Calculations on Ag2InGeSe4 (space group Pmn21) with r2SCAN+rVV10 yield a C44 of 9.7 GPa, a C55 of 11.9 GPa and a C66 of 9.9 GPa.

With r2SCAN+rVV10, we obtain for NaMgPSO3·9H2O (space group No. 4) a C44 of 12.7 GPa, a C55 of 12.1 GPa, a C66 of 9.8 GPa, a C15 of -1.5 GPa, a C25 of 1.8 GPa and a C35 of 2.4 GPa.

With r2SCAN meta-GGA, we obtain for Ti2TaP (space group No. 63) a C44 of 94.0 GPa, a C55 of 106 GPa and a C66 of 106 GPa.

With r2SCAN meta-GGA, we obtain for TiCoNiRh (space group No. 47) a C44 of 135 GPa, a C55 of 158 GPa and a C66 of 126 GPa.

With r2SCAN meta-GGA, we obtain for V2RhPd3 (space group No. 25) a C11 of 333 GPa, a C12 of 149 GPa, a C13 of 85.3 GPa, a C22 of 270 GPa, a C23 of 190 GPa and a C33 of 287 GPa.

Calculations on La3Pd4Cu2 (space group C2/m) with r2SCAN meta-GGA yield a C11 of 105 GPa, a C12 of 84.5 GPa, a C13 of 63.8 GPa, a C22 of 134 GPa, a C23 of 82.3 GPa and a C33 of 105 GPa.

Calculations on (C6H4O2)(C6I2F4) (space group No. 2) with r2SCAN+rVV10 yield a C11 of 21.3 GPa, a C12 of 8.9 GPa, a C13 of 12.6 GPa, a C22 of 15.1 GPa, a C23 of 10.2 GPa and a C33 of 20.6 GPa.

Calculations on ordered La3Sn0.5Ge0.5 (space group No. 123) with r2SCAN meta-GGA yield a C11 of 67.0 GPa, a C12 of 35.0 GPa, a C13 of 33.1 GPa, a C33 of 68.7 GPa, a C44 of 29.2 GPa and a C66 of 30.0 GPa.